Calculated properties

According to ωB97M-V//r2SCAN+rVV10, HfCl4 adsorbed on amorphous WO3 with 4.1 OH per nm² (a model of tungsten's native oxide) (1.46 nm² cell) (remark: not checked against measurements; one patch of a glass that a learned potential made) has a ΔE$_{ads}$ for the molecularly adsorbed state (negative = stable) of -1.25 eV.
According to transition-state theory on rev-vdW-DF2//r2SCAN+rVV10, the etch step (*O)3Si(OH) + H2O(g) → (*O)2Si(OH)2 + *OH (H2O breaking the Si-O back bond, with a neighbouring group of the surface as the proton's relay) on α-cristobalite SiO$_2$(101) surface with 4.9 single silanols/nm² (A$_{cell}$ = 1.63 nm²) (remark: r2SCAN+rVV10 missed its lab check on barriers; a higher saddle may lie on the way; a lower path may exist) has a base-10 logarithm of the reaction rate in s⁻¹ per unoccupied site, starting from the gaseous reactant at 1 Torr and 25 °C of -25.1, a base-10 logarithm of the reaction rate in s⁻¹ per unoccupied site, starting from the gaseous reactant at 1 Torr and 250 °C of -13.9, a base-10 logarithm of the reaction rate in s⁻¹ per unoccupied site, starting from the gaseous reactant at 1 Torr and 600 °C of -7.8, a base-10 logarithm of the first-order rate constant in s⁻¹ for reaction of the adsorbed reactant at 25 °C of -24.7, a base-10 logarithm of the first-order rate constant in s⁻¹ for reaction of the adsorbed reactant at 250 °C of -9.0 and a base-10 logarithm of the first-order rate constant in s⁻¹ for reaction of the adsorbed reactant at 600 °C of -0.8.